Simulation summary

Q: What does DFT-PBEsol give for the trigonal SnGe4Si (11-20) surface (P3m1) (slab thickness 6.1 Å, H-passivated)?
A: The surface energy referenced to the bulk and molecular H2 is 0.294 J/m².